Simulation summary

Task: estimate the DFT-r2SCAN result for orthorhombic Ca3IrSi3 (space group Imm2).
Answer: formation energy -0.67 eV per atom

Task: estimate the DFT-r2SCAN result for C15b CaMgNi4.
Answer: formation energy -0.14 eV per atom

Task: estimate the r²SCANh result for orthorhombic AlLa3O6 (space group Cmc2_1).
Answer: formation energy -3.66 eV per atom

Task: estimate the r²SCAN+U result for tetragonal O4TiW (space group I4_1/amd).
Answer: formation energy -2.52 eV per atom